First-principles data

Crystal & Space group & Case & lab value & Functional & Remark & Result \\
\hline
AlScO$_{3}$ perovskite (100) surface & - & - & - & DFT (r2SCAN) & - & γ$_{surf}$ 1.82 J m⁻² \\
PdRh$_{36}$Ni$_{23}$La$_{12}$ & P-6m2, #187 & - & - & DFT (r2SCAN) & - & mass density 9.80 g/cm3; signed distance to the hull of all other phases (positive above) 10 meV/atom; cohesion energy 5.28 eV per atom; total density of states (TDOS) at E$_{F}$ 0.90 per eV per atom \\
AlMn$_{5}$Ti$_{6}$ & Immm, #71 & - & - & DFT (r2SCAN) & - & mean atomic volume 14.6 Å³ per atom \\
rhombohedral Sb$_{2}$Te$_{3}$ (0001) surface & R-3m, #166 & - & - & r2SCAN+rVV10 & - & VBM depth below vacuum (semi-local functional) 4.65 eV; semilocal EA 4.35 eV \\
LiPt & P-6m2 & - & - & DFT (r2SCAN) & - & mass density 12.34 g/cm3; signed distance to the hull of all other phases (positive above) -72 meV/atom; cohesion energy 4.27 eV per atom; total density of states (TDOS) at E$_{F}$ 0.28 per eV per atom \\
orthorhombic TiCaO$_{3}$ & Pnma, #62 & - & - & GLLB-SC & - & calculated E$_{g}$,dir − E$_{g}$ (GLLB-SC) 0.00 eV \\
beta-Ga2Se3 & Cc & - & Ga2Se3 (phase not stated): formation enthalpy = -405.85 kJ/mol (298 K) & r2SCAN+rVV10 & - & heat of formation -0.69 eV per atom \\
Zr2N & P-3m1 & (01-13) surface & - & DFT (r2SCAN) & - & γ$_{surf}$ 1.98 J m⁻² \\
HgMnCl4 & P2/m & - & - & r2SCAN+rVV10 & - & mass density 4.57 g/cm3; signed distance to the hull of all other phases (positive above) 24 meV/atom; cohesion energy 2.81 eV per atom \\
IrIn$_{6}$O$_{12}$ & R-3, #148 & - & - & hybrid DFT (HSE06) & - & calculated smallest direct gap 1.91 eV; calculated band gap in the presence of spin-orbit coupling 1.70 eV \\
InScTe$_{3}$ & R3m, #160 & - & - & DFT (r2SCAN) & - & mass density 5.29 g/cm3; signed distance to the hull of all other phases (positive above) 10 meV/atom; cohesion energy 3.58 eV per atom \\
B2 CoFe (110) surface & Pm-3m, #221 & - & - & the study of adsorption in BEEF-vdW (on RPBE's structures) & - & BEEF-vdW ensemble uncertainty in the O adsorption energy 0.22 eV \\
Al$_{2}$Pd$_{6}$Gd$_{3}$ & Im-3m, #229 & - & - & DFT (r2SCAN) & another defect is cheaper & lowest E$_{f}$ (antisite pair) 1.20 eV \\
ZnIr$_{4}$La$_{2}$Ge$_{3}$ (100) surface & P-4m2, #115 & - & - & DFT (r2SCAN) & - & γ$_{surf}$ 1.41 J m⁻² \\
Cr3Ni12Zn & P4/mmm & (114) surface & - & DFT (PBEsol) & - & γ$_{surf}$ 2.39 J m⁻² \\
Fe$_{5}$B$_{6}$ & Cmmm, #65 & - & - & DFT (r2SCAN) & - & G 163 GPa; tensile modulus 399 GPa \\
Cu6ScO8 & Fm-3m & - & - & DFT (r2SCAN) & - & heat of formation -1.24 eV per atom \\
AlSiS & R-3m, #166 & - & - & r2SCAN+D4 & - & bulk modulus B$_{0}$ 41 GPa \\
In$_{3}$LaS$_{6}$ & P2$_{1}$/m, #11 & - & - & DFT (r2SCAN) & - & mean atomic volume 22.6 Å³ per atom \\
SnTi$_{7}$Pb$_{8}$O$_{24}$ & Pm-3m, #221 & - & - & hybrid DFT (HSE06) & - & magnetic moment per atom 0.00 μ_B/atom \\
CoTi$_{6}$As$_{2}$ & P-62m, #189 & - & - & DFT (r2SCAN) & - & calculated energy gap 0.00 eV \\
MnLu$_{2}$S$_{4}$ thiospinel (100) surface & - & - & - & DFT (r2SCAN) & - & ionization energy 5.78 eV \\
Zr$_{3}$NaN$_{4}$ (0001) surface & R-3m, #166 & - & - & DFT (r2SCAN) & on (0001), N next to Na, H to N & r2SCAN dissociative adsorption energy of NH$_{3}$ (adjacent fragments) -0.74 eV \\
Ti7P4 & C2/m & - & - & DFT (r2SCAN) & - & bulk modulus B$_{0}$ 160 GPa \\